[HSE06 with spin-orbit coupling] monoclinic Au₂P₃ (C2/m, No. 12): spin–orbit lowering of the HSE06 gap Eg = 0.00 eV
[HSE06 with spin-orbit coupling] rhombohedral TlBiTe₂ (R3̄m, No. 166): spin–orbit lowering of the HSE06 gap Eg = 0.67 eV